Q: What does PBE give for the (010) surface of PtPdSi2 [Pmc21] (12.2 Å film)?
A: The work function φ is 4.8 eV.

Task: estimate the PBEsol result for a Ni-on-Co substitution (next to 2 Co, 2 Fe and 8 Pt) in Co1 Fe1 Pt2 [Cmmm] (25% Ni).
Answer: lattice constant a 5.361 Å, lattice constant b 29.39 Å, lattice constant c 2.680 Å, mean dopant-site bond length (CN = 12) 2.650 Å and change in average atomic volume -0.143 %

Q: What does PBE give for Hf1 La1 Na1 O6 Zr1 [I-4]?
A: The hole effective mass (harmonic mean over directions) is 1.250 m_0.

Task: estimate the HSE06@PBE result for an isolated sheet of Ga2 S1 Se1 [P3m1] (2 layers).
Answer: calculated minimum direct band gap 2.501 eV

Task: estimate the MACE-MPA-0 (machine-learned potential) result for the (001) surface of InScO3 [C2/m] (6.6 Å film).
Answer: surface formation energy 0.7 J/m²

Task: estimate the r²SCAN result for a neutral Sb antisite on the Te site (site 2 of 2) in a sheet of Ga1 Sb3 Se4 Te2 (20-atom cell) (remark: doubtful: the moment doesn't fit the electron count, so bands are partly filled on this k-mesh).
Answer: net μ_spin per cell 0.556 μ_B and largest single-site spin moment (m_max) 0.126 μ_B

Q: What does PBE0@PBE give for an isolated sheet of I1 Li1 O4 [I4_1/a] (2 layers)?
A: The electron affinity (EA) is 5.3 eV.

Q: What does PBE give for C3 Ta2 V1 [I4/mmm]?
A: The mean atomic volume is 11 Å^3/atom.

Task: estimate the PBEsol result for the (100) face of Hf2 K1 La1 O6 [I-42m] (8.5 Å film).
Answer: mean nearest-neighbour (NN) spacing 2.115 Å, distance between the top and bottom atomic planes of the slab 7.635 Å and shortest interatomic distance d_min 1.945 Å

Task: estimate the GLLB-SC result for SnCSi22 [Amm2].
Answer: hole effective mass (harmonic mean over directions) 0.267 m_0

Task: estimate the r²SCAN result for the (001) face of CoP2 (cobalt diphosphide) [P2_1/c] (10.2 Å film).
Answer: work function φ 5.2 eV

Q: What does PBE give for a neutral Ni vacancy in RuNiGe4 [R-3m] (24-atom cell)?
A: The near-Fermi-level density of states (DOS, window half-width ≈ 0.4 eV) is 0.533 states/eV per atom.

Q: What does PBE give for Mo1 Te4 W1 [Pm] (remark: doubtful: the k-mesh, or the interpolation on it, may be too coarse)?
A: The near-Fermi-level density of states (DOS, window half-width ≈ 0.4 eV) is 0.331 states/eV per atom.

Experiment gives SiO2 (hexagonal) a density of 2650 kg/m³ (298 K).
Q: What does PBE give for SiO2 (silicon dioxide) [Pna2_1]?
A: The lattice constant a is 5.134 Å, the lattice constant b is 7.094 Å, the lattice constant c is 5.078 Å, the crystal density is 2.158 g/cc, the mean nearest-neighbour (NN) spacing is 1.636 Å and the shortest interatomic distance d_min is 1.636 Å.

Q: What does PBE give for a neutral Si vacancy (site 1 of 4) in Ca3LaSi8 [P-4m2] (24-atom cell, from the pure elements)?
A: The defect formation energy is 0.6 eV.

Q: What does GFN1-xTB (tight binding) give for Sn3Si4Ge7 [R3m]?
A: The polycrystalline shear modulus in the Voigt-Reuss-Hill approximation is 28.54 GPa, the isotropic Young's modulus in the Voigt–Reuss–Hill (VRH) scheme is 75.03 GPa, the second-order elastic constant C11 is 108.1 GPa, the second-order elastic constant C12 is 47.62 GPa, the second-order elastic constant C13 is 43.27 GPa and the second-order elastic constant C33 is 122.3 GPa.

Q: What does PBEsol give for a P-on-O substitution (next to 1 Al and 2 Ga) in Al1 Ga1 O3 [Cc] (1 in 24)?
A: The net μ_spin per cell is 1 μ_B and the largest single-site spin moment (m_max) is 0.338 μ_B.

Q: What does PBEsol give for Hf1 Si6 Ta2 [C222]?
A: The near-Fermi-level density of states (DOS, window half-width ≈ 0.2 eV) is 0.212 states/eV per atom.

Task: estimate the PBEsol result for Ag1 K1 O2 [P2_1/c].
Answer: shortest interatomic distance d_min 2.016 Å

Q: What does PET-OMat-S (machine-learned potential) give for a Cu-on-Ni substitution (8-fold site) in Al6 Co2 Ir1 Ni3 [Fmmm] (1 in 6)?
A: The ΔE_sub is 0.9 eV.

Task: estimate the r²SCAN result for the (110) face of ferroelectric sodium nitrite (8.9 Å film).
Answer: ionization energy 6.0 eV

Q: What does PET-OMat-S (machine-learned potential) give for C3 Nb1 Ta2 [Immm]?
A: The incompressibility is 307 GPa.

Q: What does HSE06 give for an isolated sheet of Mn1 P2 S2 Se4 Sn1?
A: The electron affinity (EA) is 3.7 eV.

In the lab, Si (Fd-3m) shows a longitudinal speed of sound of 9.2 km/s, a transverse speed of sound of 5.33 km/s and a Debye temperature of 625 K (approximate value).
Q: What does PBEsol give for diamond cubic silicon [Fd-3m]?
A: The v_L (polycrystal) is 8.697 km s⁻¹, the isotropic aggregate V_S is 5.140 km s⁻¹ and the elastic Debye temperature θ_D is 623.3 K.

Q: What does PBEsol give for C2 Hf1 Zr1 [R-3m]?
A: The mean atomic volume is 12 Å^3/atom.

Task: estimate the LDA result for As3 Cd2 P1 Sn2 [C2] (remark: doubtful: it includes the strain energy of another functional's geometry).
Answer: formation energy referenced to the I-42d phases of CdSnP2 and CdSnAs2 1.575 meV per atom

Task: estimate the PBEsol result for a sheet of ScNbS4 [P2/m] (1 layer).
Answer: near-Fermi-level density of states (DOS, window half-width ≈ 0.2 eV) 0.109 states/eV per atom

Task: estimate the PBEsol+D3(BJ) result for the (11-20) face of In2 N1 Sb1 [R3m] (7.8 Å film) (remark: doubtful).
Answer: near-Fermi-level density of states (DOS, window half-width ≈ 0.2 eV) 0.152 states/eV per atom

Q: What does r²SCAN give for Ga1 In3 P3 Sb1 [R3m]?
A: The empirically estimated Vickers hardness is 5.078 GPa, the v_L (polycrystal) is 4.687 km s⁻¹, the isotropic aggregate V_S is 2.609 km s⁻¹ and the elastic Debye temperature θ_D is 290.4 K.

Task: estimate the PBEsol result for Hf1 Ni2 Sb1 [P6_3/mmc].
Answer: near-Fermi-level density of states (DOS, window half-width ≈ 0.4 eV) 0.590 states/eV per atom

Task: estimate the PBE result for Na1 S1 Sc1 Te1 [R3m].
Answer: average electron effective mass 0.68 m_0

Task: estimate the PBEsol result for Pt1 S1 Se7 Sn3 [Cm].
Answer: mean atomic volume 25 Å^3/atom